With HSE06 hybrid DFT, we obtain for the (10-10) surface of Mo2Zn (P-3m1) (15.3 Å film) a calculated E_g of 0.00 eV.
Calculations on the (11-20) surface of V4AlC2P (P-6m2) (7.4 Å film) with HSE06 hybrid DFT yield a calculated E_g of 0.00 eV.
With HSE06 hybrid DFT, we obtain for Ba3LaO4 (C2/m) a calculated E_g of 0.00 eV.
Calculations on YH2Cl(11-20) surface (P6/mmm) (15.2 Å thick film) with HSE06 hybrid DFT yield a calculated E_g of 1.93 eV.